DFT results

Ti3Ru4Ni2Al3 (space group P3m1) / WC (remark: doubtful: it includes the strain energy of another functional's geometry) / total energy minus that of the P-3m1 configuration in which 67% of pairs are unlike: 4.089 meV atom⁻¹